Calculated properties

[LDA] AgCu2I4 (I-4), bromine at the iodine position (BrI), 1 in 20: electronic DOS in a window of about ±0.4 eV centered on the Fermi energy = 0.756 states/eV per atom